| Formula | Symmetry | Case | Method | Remark | Formation energy [eV atom⁻¹] |
|---|---|---|---|---|---|
| ZnTa4In5 | No. 123 | - | PBEsol | - | 0.21 |
| Zr3Cu | No. 221 | - | PET-OMat-S (machine-learned potential) | - | 0.03 |
| UNiSn5 | No. 123 | - | PBEsol | - | -0.08 |
| Sn2HgZn2Se5 | No. 160 | - | SevenNet-l3i5 (machine-learned potential) | - | -0.41 |
| CaPdPtGe2 | No. 119 | - | r2SCAN | - | -0.77 |
| TiFePd2 | No. 139 | - | RPA@PBEsol | doubtful: it includes the strain energy of another functional's geometry | -0.47 |
| BaAs2O4 | R-3m | - | rev-vdW-DF2 | - | -1.65 |
| BaPdSn2 | No. 63 | - | TM | doubtful: it includes the strain energy of another functional's geometry | -0.76 |
| ordered WReS2.5Te1.5 | No. 156 | - | r²SCAN+rVV10 | doubtful: it includes the strain energy of another functional's geometry | -0.42 |
| Ca2Ir4ZnPb3 | No. 115 | - | BLYP | doubtful: it includes the strain energy of another functional's geometry | -0.07 |
| Rb2CaMgBi2 | No. 115 | - | r2SCAN | - | -0.75 |
| ZrSn2S6 | No. 162 | P-31m order with 33% unlike pairs | r²SCAN+D3(BJ) | - | -0.98 |
| SrLaSn4 | No. 10 | - | BEEF-vdW | doubtful: it relaxed to a cell whose proportions differ from the given one's by over 8% | -0.47 |
| V2Pt2Se5Te3 | P3m1 | - | LDA | doubtful: it includes the strain energy of another functional's geometry | -0.33 |
| Ti3S5Se | R3 | - | rev-vdW-DF2 | - | -1.42 |
| Ca2FePtO6 | No. 148 | - | mBEEF | doubtful: it includes the strain energy of another functional's geometry | -1.94 |